According to EAM (force field), CoAl<sub>3</sub> (P4/mmm, no. 123) has a bulk modulus K of 87 GPa.
At the PET-OMat-S (machine-learned potential) level, SrCuZnGa (R3m, no. 160) shows a bulk modulus K of 42 GPa.